{"formula": "Sr2Au2Bi", "sg": "P4/mbm", "xc": "mBEEF", "remark": "doubtful: it includes the strain energy of another functional's geometry", "energy relative to the Cmmm structure [meV/atom]": 60.23}
{"formula": "VW", "sg": "R-3m, rhombohedral", "xc": "RPA@r²SCAN", "energy relative to the Cmmm structure [meV/atom]": 398.1}
{"formula": "Li7Cu", "sg": "Pmmm", "xc": "MS-PBEl", "remark": "doubtful: it includes the strain energy of another functional's geometry", "energy relative to the Cmmm structure [meV/atom]": 6.90}
{"formula": "ZnNi5", "sg": "R32, rhombohedral", "xc": "DFT-LDA", "remark": "doubtful: it includes the strain energy of another functional's geometry", "energy relative to the Cmmm structure [meV/atom]": 25.51}
{"formula": "Hf4CO", "sg": "Imma, orthorhombic", "xc": "DFT-LDA", "remark": "doubtful: it includes the strain energy of another functional's geometry", "energy relative to the Cmmm structure [meV/atom]": 72.09}
{"formula": "LaPd4Zn", "sg": "F-43m, cubic", "xc": "SCAN", "remark": "doubtful: it includes the strain energy of another functional's geometry", "energy relative to the Cmmm structure [meV/atom]": 131.5}
{"formula": "TiNi5", "sg": "C2/m", "xc": "DFT-LDA", "remark": "doubtful: it includes the strain energy of another functional's geometry", "energy relative to the Cmmm structure [meV/atom]": 12.73}